Simulation summary

At the DFT-PBEsol level, BaTa3O8 [P21/m, #11] (remark: doubtful: a missing or small moment may come from starting with too little spin, or none) shows a calculated band gap of 0.00 eV.

According to PBEsol0, Ga4Al2PSb5 [P3m1, #156] has a calculated band gap of 1.10 eV.